According to r2SCAN meta-GGA, NiGe2 (C2/m) has an interband ε2 (3 eV) of 21 and an interband ε2 (5 eV) of 11.
According to r2SCAN+rVV10, PdAuBi6 (R-3) has an interband ε2 (3 eV) of 11 and an interband ε2 (5 eV) of 3.7.
According to r2SCAN meta-GGA, ScHfAg6 (Pmm2) has an interband ε2 (3 eV) of 8.6 and an interband ε2 (5 eV) of 7.1.
According to r2SCAN meta-GGA, Ca3Ge2N2 (P21/m) has an interband ε2 (0.5 eV) of 2.7, an interband ε2 (0.75 eV) of 2.5, an interband ε2 (1 eV) of 0.31, an interband ε2 (1.25 eV) of 1.0, an interband ε2 (1.5 eV) of 1.8 and an interband ε2 (2 eV) of 2.6.
At the r2SCAN meta-GGA level, MgAgZnGa2 (Cmcm) shows an interband ε2 (3 eV) of 10 and an interband ε2 (5 eV) of 2.7.
At the r2SCAN meta-GGA level, LaScNi2As2 (P-3m1) shows an interband ε2 (0.5 eV) of 14, an interband ε2 (0.75 eV) of 20, an interband ε2 (1 eV) of 23, an interband ε2 (1.25 eV) of 19, an interband ε2 (1.5 eV) of 18 and an interband ε2 (2 eV) of 17.
According to r2SCAN meta-GGA, Ti5Al2C3 MAX phase has an interband ε2 (0.5 eV) of 41, an interband ε2 (0.75 eV) of 28, an interband ε2 (1 eV) of 24, an interband ε2 (1.25 eV) of 18, an interband ε2 (1.5 eV) of 19 and an interband ε2 (2 eV) of 16.
At the r2SCAN meta-GGA level, HfNi4Al3 (P4/mmm) shows an interband ε2 (3 eV) of 13 and an interband ε2 (5 eV) of 10.
At the r2SCAN meta-GGA level, Mg5GaSn4 (P4/mmm) shows an interband ε2 (3 eV) of 11 and an interband ε2 (5 eV) of 2.0.
At the r2SCAN meta-GGA level, Na2Au3Si2 (C2/m) shows an interband ε2 (0.5 eV) of 8.7, an interband ε2 (0.75 eV) of 27, an interband ε2 (1 eV) of 27, an interband ε2 (1.25 eV) of 20, an interband ε2 (1.5 eV) of 18 and an interband ε2 (2 eV) of 14.
At the r2SCAN meta-GGA level, ScMn3Rh4 (Im-3m) shows an interband ε2 (0.5 eV) of 52, an interband ε2 (0.75 eV) of 21, an interband ε2 (1 eV) of 19, an interband ε2 (1.25 eV) of 29, an interband ε2 (1.5 eV) of 25 and an interband ε2 (2 eV) of 17.
At the r2SCAN meta-GGA level, CaYIrPd (F-43m) shows an interband ε2 (0.5 eV) of 143, an interband ε2 (0.75 eV) of 67, an interband ε2 (1 eV) of 43, an interband ε2 (1.25 eV) of 36, an interband ε2 (1.5 eV) of 30 and an interband ε2 (2 eV) of 14.